r2SCAN+rVV10 predicts that TaVSbTe6 in P-3 has a computed Eg of 0.0 eV.

r2SCAN predicts that tetragonal Gd4O5 in I4cm has a computed Eg of 0.4 eV.

r2SCAN gives trigonal InSi6 in P-3m1 a formation enthalpy of 0.2 eV atom⁻¹.

r2SCAN+rVV10 predicts that triclinic Bi5Fe3O12 in P1 has a volumetric mass density of 7.78 g/cm^3 and an E_coh per atom of 4.49 eV atom⁻¹.

r2SCAN gives FeAlGe2 in R-3m a formation enthalpy of 0.0 eV atom⁻¹.

r2SCAN gives orthorhombic Nb5Pd in Cmmm a modulus of rigidity (G) of 61 GPa and an elastic modulus of 164 GPa.

GW (G0W0 from r2SCAN) gives triclinic MgBeAl4Si2N8 in P1 a computed Eg of 6.7 eV.

r2SCAN gives hexagonal WFeP in P-62m a largest atom-resolved magnetic moment of 1.40 μ_B, a magnetization of 0.00 T, a magnitude of the spin polarisation of the Fermi-level density of states of 0.00 % and an energy of the lowest non-ferromagnetic order relative to the ferromagnetic state of -18.4 meV per magnetic atom.

r2SCAN predicts that half-Heusler MnCoSb in F-43m has a compression modulus of 103 GPa.

r2SCAN+U predicts that monoclinic YCoMnF7 in P21/c has a computed Eg of 3.5 eV.

r2SCAN gives tetragonal MnCo8 in I4/mmm a spin-spiral stabilization energy relative to the most stable collinear configuration of 0.0 meV per magnetic atom, a fraction of the spin-twist energy cost canceled by competing exchange interactions of 15 %, a canting angle from collinear alignment of the spin spiral's closest spins that rotate relative to each other of 0.00 degrees and a turn angle per unit length of the magnetic spiral of 0 ° per nm.

r2SCAN gives IrAl2 in Fm-3m a net magnetic moment μ of 0.0 μB/atom.